Q: What does HSE06 give for defect complex of an oxygen vacancy and an added sulfur atom near the a-HfO2/a-InGa3Zn2O8 heterointerface (0.7 Å into the amorphous InGa3Zn2O8 from interface 1) (remark: one site in one model; a metastable level; the glass itself may hold the carrier; includes a wider rearrangement of the stack; this method missed its lab check)?
A: The (+5/+4) charge transition level above the VBM of amorphous InGa3Zn2O8 is 1.97 eV.

Task: estimate the HISS result for substitutional N on an O site near the amorphous Al2O3/amorphous InGa3Zn2O8 interface (2.5 Å into the amorphous InGa3Zn2O8 from interface 1, at a site bonded to 2 Ga + 2 Zn) (remark: one site in one model; includes a wider rearrangement of the stack; not converged with the cell's size; an unsure charge correction; the same calculation in HSE06 missed its lab check).
Answer: (+5/-1) charge transition level above the VBM of amorphous InGa3Zn2O8 2.72 eV